reaction Si(CH3)3(OC(CF3)(CHC(CF3)(O)))* → hfac* + Si(CH3)3* on Ru(0001), hfac: hexafluoroacetylacetonate by RPBE//rev-vdW-DF2 (remark: the reactant is unbound in this method, so this means little) → activation energy from the adsorbed reactant 1.38 eV
gaseous Zr(NEtMe)4, name: tetrakis(ethylmethylamido)zirconium (TEMAZ) by binary-encounter-Bethe (BEB) theory on Hartree-Fock orbitals with an ωB97M-V threshold (remark: not checked against measurements; Hartree-Fock's electronic state may differ from DFT's) → kiz (Maxwellian, Te = 2 eV) 1.8e-15 m³/s, kiz (Maxwellian, Te = 3 eV) 1.1e-14 m³/s, kiz (Maxwellian, Te = 5 eV) 6.3e-14 m³/s, kiz (Maxwellian, Te = 10 eV) 3.1e-13 m³/s
gas-phase reaction Al(CH3CH(CH2)CH3)2Br → AlH(CH3CH(CH2)CH3)Br + CH3C(CH2)CH3 by r²SCAN-D4//PBE0-D3(BJ) (remark: the same calculation in ωB97M-V missed its lab check) → reaction enthalpy ΔrH at T = 298 K 111.2 kJ/mol
amorphous InGaZnO4 of low density (5.53 g/cm³), Zn atom (bonded to 4 O; 3.67 Å from the defect) at an O vacancy (charge +2; the missing O was bonded to 3 In; nearest metals In at 2.3 Å, In at 2.4 Å, In at 3.0 Å, Ga at 3.5 Å and In at 3.6 Å) by r²SCAN (remark: not checked against measurements; a learned potential made the glass; includes a lasting rearrangement of the glass; without the cell's charged background, about 0.2 eV higher per unit of positive charge; with the core hole its sign may differ) → initial-state contribution to the Zn 1s binding energy shift from the average over Zn atoms in the defect-free film 0.06 eV, Zn 1s binding energy shift in the initial-state approximation, relative to the same atom without the defect -0.18 eV
SiH2Cl_ads → SiHCl_ads + H_ads on silicon-terminated NiSi2(111) by RPBE//rev-vdW-DF2 → activation energy from the adsorbed reactant 0.77 eV
short-circuited TiN(111)/Pca2_1-Hf0.5Zr0.5O2(001)/TiN(111) heterostructure with each electrode terminated by its Ti plane, 8 cation planes thick, ordered alloy, rock-salt TiN strained to fit the film, abrupt single-domain model, polarization counted from cubic fluorite, with 1/2 O added for each outermost cation at its top interface by r²SCAN+rVV10 (remark: not checked against measurements) → change in mean electron barrier of both interfaces on polarization reversal (Pup − P_down) 0.07 eV, energy of the up-polarized state relative to the down-polarized state 0.16 J/m², top-electrode voltage that equalises the energies of the two polarisation states (to first order) -0.16 V
a-Al2O3 slab with 7.2 surface OH per nm², reaction O-H* + SiMe2(tBu)(NMe2) → O-SiMe2(tBu)* + HNMe2 (SiMe2(tBu)(NMe2) = (tert-butyl)(dimethylamino)dimethylsilane), surface cell area 1.11 nm² by optB88-vdW//r²SCAN+rVV10 (remark: not checked against measurements; one patch of a glass that a learned potential made; the slab has a lower form) → energy change of reaction from isolated reactants to adsorbed products -1.61 eV, overall reaction energy, separated reactants to separated products -1.12 eV, energy required to desorb the gaseous product 0.49 eV
thermal atomic layer deposition of Mo on the (110) face of molybdenum from allyldicarbonyl(cyclopentadienyl)molybdenum(II) and then N2H4, doses: 10 Pa for 2 s then 100 Pa for 10 s, with 5 s purges by a mean-field microkinetic model on r²SCAN+rVV10//rev-vdW-DF2 (worse than guessing on published processes) (remark: this model missed its lab check; the precursor already loosens a ligand as it lands; the model has no sink for the precursor's carbon, so any that stays limits growth; saturation is unsure, as dense layers rebuild the surface; no growth of Mo, with solid C favoured; that may be false, as this functional puts deposition too far uphill) → net Mo loading per cycle at T = 200 °C 0.00 atoms/nm², net Mo loading per cycle at T = 300 °C 0.00 atoms/nm²